{"formula": "Li2MgSnSe4", "sg": "Pmn2_1", "xc": "r²SCAN+rVV10", "net spin moment [Bohr magnetons per atom]": 0.00}
{"formula": "BiCdAsBr2", "sg": "P3m1", "xc": "DFT (r2SCAN)", "effective electron mass mn* in the direction of lowest mass [mₑ]": 0.10, "m*e along the heaviest axis [mₑ]": 0.14, "electron density-of-states effective mass [mₑ]": 0.11, "energy separation to the next conduction band at the CBM [eV]": 1.46, "minimum energy separation to the next conduction band for states near the CBM [eV]": 1.34, "mh* along the lightest direction [mₑ]": 0.67}
{"formula": "CeCoSi3", "sg": "I4mm", "xc": "DFT (r2SCAN)", "crystal density [g/cm3]": 5.87, "energy relative to the most stable decomposition products [meV atom⁻¹]": -29, "cohesive energy [eV/atom]": 5.19, "N(EF) [per eV per atom]": 0.58}
{"formula": "NaPd2", "sg": "Fd-3m", "xc": "DFT (r2SCAN)", "crystal density [g/cm3]": 7.37, "energy relative to the most stable decomposition products [meV atom⁻¹]": -66, "cohesive energy [eV/atom]": 3.27, "N(EF) [per eV per atom]": 0.50}